Computed values

Crystal, Case, Functional, Remark, Ga 2p core-level shift relative to the perfect crystal [eV]
AsGa, "As-Te pair (As_{Ga}–Te_{As}), charge +1, atom: Ga with 3 As at 2.43 to 2.44 Å and 1 Te at 2.64 Å, 2.6 Å from the defect", PBEsol ΔSCF on r2SCAN geometries, "such values missed their lab check, which had only other elements; one k-point can split like atoms by about 0.3 eV", 0.27